Within PBEsol, BaAg2Pb (space group R-3m) (ε_[0001] = -1%, uniaxial) is found to have a mean transverse strain of 0.152 %.

Within PBE+D3, LaAlO3 (space group I4/mcm) is found to have an energy relative to the R-3c structure of 0.38 meV/atom.

Within PET-OMat-S (machine-learned potential), WSO6 (space group P4/mmm) is found to have an elastic constant C44 of 84.22 GPa.

Within PBE, Al4PAs2Sb (space group Cm) is found to have a formation energy of -0.43 eV per atom.

Sr4As2O (space group I4/mmm) was studied in SevenNet-l3i5 (machine-learned potential), where its lowest optical phonon at the zone centre (negative if imaginary) equals -39.81 cm⁻¹.

SnGe (space group I-4m2) was studied in WC, where its density of states within about 0.2 eV of the Fermi level equals 0.429 states/eV per atom and its mean Fermi velocity equals 12.54 10⁵ m/s.

TaSbSe5 (space group I4mm) was studied in r²SCAN, where its formation energy equals 0.03 eV per atom.

hcp W was studied in PBEsol+SOC, where its density of states within about 0.2 eV of the Fermi level equals 0.945 states/eV per atom.

Within LDA, HfSnSi2O8 (space group I-4m2) (under biaxial strain of -1.5% in the (001) plane, other dimensions fixed) is found to have an energy relative to the unstrained cell of 7.684 meV/atom and a mean in-plane stress, positive in tension of -8.209 GPa.

Mn4BiB3O10 (space group Cm) was studied in r²SCAN, where its largest spin moment on one atom equals 4.580 μB.

Within rSCAN, CsCl-type SnSb (space group Pm-3m) is found to have a density of states within about 0.2 eV of the Fermi level of 0.564 states/eV per atom and a mean Fermi velocity of 13.22 10⁵ m/s.

A freestanding sheet of WSe2 (cell parameters taken from WS2) was studied in HSE06@PBE, where its ionization energy equals 5.16 eV.